Task: estimate the r2SCAN+U result for WO2F [C2/c].
Answer: maximum magnetic moment on an individual atom 0.45 μB, magnetization 0.00 T and energetic preference for ferromagnetism over the lowest-lying alternative ordering -17 meV per magnetic atom

Q: What does r2SCAN meta-GGA give for Ni9Y2Gd [R-3m]?
A: The maximum magnetic moment on an individual atom is 7.10 μB, the magnetization is 0.36 T, the modulus of the electron spin polarization P(EF) is 36 % and the energetic preference for ferromagnetism over the lowest-lying alternative ordering is -59 meV per magnetic atom.